Formula	Space group	Theory	Result
tantalum(V) fluoride	No. 62	r2SCAN+rVV10	a-axis electron effective mass 2.3 mₑ; effective electron mass in the c direction 6.4 mₑ
Ac4Re6O19	I23	DFT (r2SCAN)	average volume per atom 13.4 Å³ per atom